First-principles data

[r2SCAN+rVV10] InBr3 [C2/m], 300 K: median group speed of heat-carrying modes in the direction of best heat conduction = 1.2 km/s, median relaxation time τ of the heat carriers in the direction of maximum thermal conductivity = 11 ps
[r2SCAN] La3ONS2 [C2/m]: calculated VBM–CBM gap = 2.28 eV